DFT results

compound  space group  case  method  ¹⁷O nuclear quadrupole coupling e²Qq/h [MHz]  integrated spin magnetization in the atom's Voronoi volume [electrons]
monoclinic hafnia  No. 14  Hf-site Sr paired with Hf-site W, charge -2, spin 1, about C1 symmetry, nucleus: O with 2 Hf at 2.04 to 2.09 Å and 1 W at 2.08 Å, 2.08 Å from the atom with the most spin  r²SCAN on HSE06 geometries  -2.83  0.079